First-principles data

PBE0-D3(BJ)//ωB97X-D3(BJ) run on electron-attachment-induced cleavage of vapor-phase BHCl into neutral BH and the atomic chlorine anion (remark: not checked against measurements) finished: thermodynamic threshold (T = 0 K) = 1.26 eV
r²SCAN+rVV10 run on polar orthorhombic (Pca21) Hf0.5Zr0.5O2 with La on 12.5% of the cation sites and compensating vacancies on 3.12% of the O sites, stress-free, one quasi-random Hf14Zr14La4O62 cell finished: crystal volume per cation-sublattice site = 34.87 Å3, mean polar shift of the anions from ideal fluorite positions = 0.224 Å
scalar-relativistic LDA run on neutral Ag atom interacting with a neutral Cs atom in vacuum, collision: head-on, energy: CM frame, electronic state: lowest found (remark: not checked against measurements) finished: distance of closest approach at 1000 eV = 0.727 Å, distance of closest approach at 3000 eV = 0.526 Å
GGA-PBEsol run on boron-doped wurtzite AlN, 8.33% of cation sites, column-ordered along the c direction, Al44B4N48 cell at zero stress, most favorable ferroelectric switching path found without constraints in 48 formula units (remark: not checked against measurements) finished: polarisation switching barrier = 84.0 meV per formula unit
LAK + Landauer transport run on fcc Cu(111) / 7 atomic planes of N-terminated WC-type TaN(0001) / fcc Cu(111) junction, bottom-up layer order, 4:3:4 surface meshes in the common cell, largest strain 0.4%, in-plane misorientation of close-packed rows 30° between layers 1 and 2 and 30° between layers 2 and 3, twinned electrodes (remark: the same calculation in r2SCAN missed its lab check on sharp joins of pure metals; an idealized interface) finished: area-normalized resistance = 7.13 fΩ m², ⟨R⟩, average electron reflection probability = 88.9 %, specific Landauer conductance (per unit area) = 0.1245 ×10¹⁵ S/m²
rev-vdW-DF2 run on AlF(ads) on RhAl(110), mixed Al–Rh termination, supercell area of 1.01 nm² finished: work function of the adsorbate-covered surface at 1.0 per nm² = 5.47 eV, average Bader charge per adsorbate at a coverage of 1.0 nm⁻² = 0.93 e, work function of the adsorbate-covered surface at 4.0 per nm² = 6.43 eV, average Bader charge per adsorbate at a coverage of 4.0 nm⁻² = 0.94 e, work function of the adsorbate-covered surface at 5.9 per nm² = 4.72 eV, average Bader charge per adsorbate at a coverage of 5.9 nm⁻² = 0.94 e
r²SCAN+rVV10 run on Sr-doped monoclinic Hf0.5Zr0.5O2 (P21/c) with Sr on 6.25% of cation sites and charge-compensating vacancies on 3.12% of O sites, film constrained in plane to the (111) net of the polar phase, biaxially strained by +2%, own lowest-energy orientation, alloy modeled by one Hf15Zr15Sr2O62 SQS finished: average effective coordination number of Sr = 5.6, average first-shell bond length of Sr = 2.433 Å, average effective coordination number of Hf = 6.5, average first-shell bond length of Hf = 2.120 Å, average effective coordination number of Zr = 6.4, average first-shell bond length of Zr = 2.133 Å
one-shot HSE06 on r²SCAN+rVV10 orbitals and geometries run on slab model of the orthorhombic Pca21 Hf0.5Zr0.5O2 (111) surface (free-standing, 5 cation layers), polar axis along c, alternating Hf and Zr planes, 2 H2O adsorbed on each surface and 1 H⁺ transferred from the positive to the negative surface per 45 Å² cell (remark: not checked against measurements; sensitive to the arrangement of H) finished: ionisation energy change ΔIE from the bare film (bulk band-edge reference, two-face average) = -1.08 eV
PBE0-D3(BJ) on r²SCAN+rVV10 geometries run on OSG (SiCOH) with a Si-CH2-Si to Si-O-Si ratio of 1:3 (Si32C16O48H32 cell), one NO molecule, at the bottleneck of one cell, ring of 10 Si, 3 C and 7 O atoms, centered 1.62 Å from the nearest atom of the unperturbed glass, shortest contact O–H 2.10 Å (remark: not checked against measurements; the glass is a bond-switching model; the search can miss sites where the gas takes an electron or reacts) finished: activation energy for permeation, from the gas phase to the top of the easiest path through the glass = 0.65 eV, activation energy for diffusion, from the most stable site to the top of the easiest path through the glass = 0.95 eV
r²SCAN-D4//ωB97X-D3(BJ) run on gas-phase electron-impact dissociative ionization TaO2(OH) + e⁻ → OH⁺ + TaO2 + 2e⁻ (remark: not checked against measurements) finished: thermodynamic threshold (T = 0 K) = 17.85 eV
ωB97M-V without VV10//ωB97X-D3(BJ) run on gaseous BMe2(NEtMe), name: (ethylmethylamino)dimethylborane (remark: not checked against measurements) finished: orientationally averaged static electronic polarizability = 13.0 Å3
PBEsol + dilute-defect thermodynamics with r²SCAN vibrations run on ScAl (Pm-3m), Sc vacancy (remark: the same calculation in r2SCAN missed its lab check on diffusion in compounds) finished: base-10 logarithm of the equilibrium number of defects per lattice site at 400 °C in the stoichiometric compound = -6.8, base-10 logarithm of the equilibrium number of defects per lattice site at 400 °C in off-stoichiometric material with 0.2 at.% excess aluminum = -5.0, base-10 logarithm of the equilibrium number of defects per lattice site at 400 °C in off-stoichiometric material with 0.2 at.% excess scandium = -8.5
PBEsol (partly with r²SCAN force constants) + T-matrix and Boltzmann transport run on zinc-blende GeSi (F-43m), Zn on Si's site, ordered model, charge -2, no free-carrier scattering, 1e20 defects/cm³ (remark: the same calculation in r2SCAN missed its lab check on dopants that give free carriers; the real, disordered material conducts heat much less well) finished: kL (T = 300 K, boundary scattering length 20 nm) = 7.33 W/mK, kL (T = 300 K, boundary scattering length 100 nm) = 15.0 W/mK, kL (T = 300 K, boundary scattering length 1000 nm) = 28.1 W/mK
LDA run on wurtzite-structure GaN with 16.7% of its cation sites occupied by Sc, (0001) film, εxx = εyy = +3%, single SQS cell (Ga40Sc8N48) (remark: not checked against measurements) finished: κ⊥ (static, perpendicular to c, fixed strain) = 11.22, ε33^S (static) = 13.34
transition-state theory on HSE06-D3(BJ)//r²SCAN+rVV10 run on amorphous TiO2 with 4.1×10¹⁴ OH/cm², H2O adsorbed on a full inhibitor layer of butanethiol (bound by BuSH + OH* → C4H9S* + H2O; 2.7 per nm²), 1.46 nm² supercell, gas pressure 10 Pa (remark: r2SCAN+rVV10 missed its lab check on layers' densities and losses; one patch of a glass that a learned potential made) finished: log10(equilibrium coverage) of the molecularly adsorbed species at 250 °C, as a fraction of sites and with reactions neglected = -5.2
GGA-PBEsol run on rock salt Al0.75Sc0.25N with Ca on 2.08% of the cation sites and Hf on 2.08% of the cation sites, stress-free, one quasi-random Al34Sc12HfCaN48 cell (remark: not checked against measurements) finished: cell parameter a = 4.203 Å
optB88-vdW//r²SCAN+rVV10 run on Cu2O(100) with 5.6 bridging OH per nm² (a model of copper's native oxide), reaction C6H11O* + H2 → C6H12O + H* at a full inhibitor layer of 3-hexyne (bound by hexyne + H* → C6H11*; 2.8 per nm²), 1.43 nm² cell (remark: r2SCAN+rVV10 missed its lab check on layers' densities and losses) finished: energy of the separated products relative to the separated reactants = 0.93 eV
r²SCAN+rVV10 run on AbA-CaC-AcA configuration of a MoS2-MoS2-WS2 heterostack (bottom → top), stacking order: bottom → top, anions: uppercase, in-plane lattices: strained to match (remark: not checked against measurements) finished: valence band edge Ev at the zone centre relative to the vacuum above the top surface = -5.517 eV, share of the VBM partial charge density in layer 1 from the bottom = 19 %, share of the VBM partial charge density in layer 2 from the bottom = 52 %, share of the VBM partial charge density in layer 3 from the bottom = 29 %, CBM energy at the K point referenced to the top-surface vacuum level = -4.359 eV, fraction of the CBM state localized on layer 1 from the bottom = 0.00 %
CCSD(T)//ωB97X-D3(BJ) run on the gas-phase ion-pair formation e⁻ + dioxane → C4H7O2⁺ (SMILES [CH]1COCCO1) + H⁻ + e⁻, parent molecule: 1,4-dioxane (remark: not checked against measurements) finished: thermodynamic threshold (T = 0 K) = 9.83 eV
PBEsol + Boltzmann transport with a constant mean free path run on LaIrGe3 (I4mm), r2SCAN structure (remark: the same calculation in r2SCAN missed its lab check) finished: low-field ordinary Hall constant at 295 K for a field applied along the a direction (positive if hole-like) = 2.13 ×10⁻¹⁰ m³/C, 295 K low-field ordinary Hall coefficient (B along c, electrons negative, holes positive) = 1.30 ×10⁻¹⁰ m³/C, ordinary RH at 295 K (low-field limit, directional average, negative if electron-like) = 1.85 ×10⁻¹⁰ m³/C
HSE06 run on monoclinic HfO2, F_O-N_i complex, charge +1, spin 1/2, on the O site with 3 Hf at a mean 2.08 Å, about C1 symmetry, nucleus: O with 1 N at 1.39 Å and 3 Hf at 2.16 to 2.31 Å, 1.39 Å from the atom with the most spin (remark: this charge is never the stable one) finished: ¹⁷O A-tensor eigenvalue of smallest magnitude = 11.8 MHz, ¹⁷O HFC principal value Aii (second largest in magnitude) = 15.7 MHz, ¹⁷O A-tensor eigenvalue of largest magnitude = -86.7 MHz, core contribution to the ¹⁷O Fermi contact term = 26.4 MHz
scalar-relativistic r²SCAN run on neutral C atom interacting with a neutral Bi atom in vacuum, for the lowest-energy unrestricted determinant found finished: net number of unpaired electrons at 0.2 Å = 1, net number of unpaired electrons at 0.25 Å = 1, net number of unpaired electrons at 0.3 Å = 1, net number of unpaired electrons at 0.35 Å = 1, net number of unpaired electrons at 0.4 Å = 1, net number of unpaired electrons at 0.45 Å = 1
ωB97M-V//ωB97X-D3(BJ) run on gaseous Ir(CO)(PF3), name: carbonyl(trifluorophosphine)iridium (remark: not checked against measurements; includes a large, rough spin-orbit shift) finished: adiabatic IP = 8.18 eV
r²SCAN+rVV10//rev-vdW-DF2 run on COOH(a) → COH(a) + O(a) on the Cu(111) facet (remark: not checked against measurements) finished: ΔrE for separately adsorbed species = 1.20 eV